Simulation summary

rev-vdW-DF2//r2SCAN+rVV10 gives the ligand transfer F* + SiBr(CH3)3 → Br* + SiF(CH3)3, which hands Br to a top Ga atom (originally bonded to 3 F and 2 O) on fluorinated β-Ga2O3 (010) surface with an F coverage of 11.6 nm⁻² (1.37 nm² cell) (remark: not checked against measurements; the ligand ends on another atom; the surface is metastable, as it has a lower form) a reaction energy from the most strongly bound state found to the separated products of 0.89 eV.

HSE06-D3(BJ)//r2SCAN+rVV10 predicts that the reaction H* + H* → H2(g) (recombinative desorption) at two neighbouring top atoms (N-H and N-H) on H-covered (000-1) surface of InN (H on three top atoms in four, 1.30 nm² cell) (remark: not checked against measurements; its electronic state is in doubt) has a reaction energy with products still adsorbed of 4.97 eV and a desorption energy of the gaseous product of 0.08 eV.

optB88-vdW//rev-vdW-DF2 gives SiHF* scission to SiH* + F* on Si-terminated ZrSi2 (021) (axis convention c < a < b) (remark: not checked against measurements) a reaction energy with each species adsorbed separately of -0.33 eV.

rev-vdW-DF2 gives HCOOH* → CHOH* + O* on Ru(0001) at a MeCp precoverage of 1.9 nm⁻² (1.59 nm² cell) (remark: not checked against measurements; an adsorbed state may be short-lived) a reaction energy with each species adsorbed separately of -0.55 eV.

rev-vdW-DF2 gives CH3OH* → CH3O* + H* on Mo(110) already carrying 7.1 × 10¹⁴ CO/cm² (1.12 nm² cell) (remark: not checked against measurements) a reaction energy with each species adsorbed separately of -1.07 eV.

optB88-vdW//rev-vdW-DF2 predicts that the reaction Hf(NH3)CpCl3* → Hf(NH2)CpCl3* + H* on Hf/N-terminated HfN(100) (remark: this method puts whole depositions too far uphill; an adsorbate's ring lies on the surface, and has nearly left its metal) has a reaction energy with each species adsorbed separately of -0.73 eV.

rev-vdW-DF2//r2SCAN+rVV10 gives the reaction O-WCl4* + H2O → O-WCl3(OH)* + HCl (co-reactant's ligand exchange; following O-H* + WCl5 → O-WCl4* + HCl; the grafted W is bonded to one O and one OH of the surface) on amorphous InGaZnO4 with 6.9 OH per nm² (1.16 nm² cell) (remark: not checked against measurements; charge probably enters the slab's conduction band, so it's sensitive to the k-mesh and method; one patch of a glass that a learned potential made; other bonds change too; the reference surface relaxed to a lower form; the starting fragment isn't quite the equation's) an E(separated products) − E(separated reactants) of -0.21 eV.

RPBE//rev-vdW-DF2 predicts that the reaction HI* + O* → OH* + I* on Sc/Si-terminated ScSi(010) (axes c < a < b) (remark: not checked against measurements) has a reaction energy with each species adsorbed separately of -2.34 eV.